Crystal & System & Theory & Remark & O-O bond length [Å] & Highest harmonic wavenumber of the defect's atoms, with the host held [cm-1] & Mean Bader charge of that O [e] \\
\hline
O_i in low-density a-InGaZnO$_4$ (ρ = 5.24 g/cm³) & charge 0, as a peroxide ion, with O bonded to Ga at 1.86 Å, In at 2.18 Å, and O bonded to Zn at 2.02 Å, In at 2.18 Å & DFT-r2SCAN & a learned potential made the glass & 1.468 & 915 & -0.70 \\